DFT results

Crystal & Space group & Theory & Remark & Energy of mixing from NbTi3O8 and NbTa3O8 in the C2/m structure [meV/atom] \\
\hline
NbTaTi$_{2}$O$_{8}$ & #12 & DFT-PBE & doubtful: it includes the strain energy of another functional's geometry & -31.96 \\